Computed values

At the r2SCAN meta-GGA level, hexagonal lanthanum oxide (space group P-3m1) (absolute temperature 300 K) shows a lattice thermal conductivity within one 100 nm grain (a) of 3.2 W/(m K), a lattice thermal conductivity within one 100 nm grain (b) of 3.2 W/(m K) and a lattice thermal conductivity within one 100 nm grain (c) of 3.0 W/(m K).
According to HSE06+SOC, holes in Sr3Al2Ge4 (space group C2/m) has a highest power factor over relaxation time (with a coefficient of at least 100 microvolt per K, 900 K) of 28 ×10¹⁰ W/(m K² s).